With PET-OMAD-S (machine-learned potential), we obtain for InScYN3 [P3m1, No. 156] (+3% (0001) biaxial strain) an energy relative to the unstrained cell of 25.55 meV/atom and a mean in-plane stress, positive in tension of 10.44 GPa.